DFT results

HSE06 gives a Hf–Ta defect pair (Hf_Zr–Ta_Zr) in m-zirconia (charge 0, spin 1/2, about C1 symmetry, nucleus: Zr with 7 O at 2.05 to 2.29 Å, 3.44 Å from the atom with the most spin) (remark: hardly checked against measurements for such a metal; the isotropic part is numerically unsure by about 3 MHz; the isotropic part lacks core polarization) a smallest-magnitude principal value of the ⁹¹Zr hyperfine tensor of -11.6 MHz, an intermediate-magnitude principal value of the ⁹¹Zr hyperfine tensor of -13.3 MHz and a largest-magnitude principal value of the ⁹¹Zr hyperfine tensor of -13.9 MHz.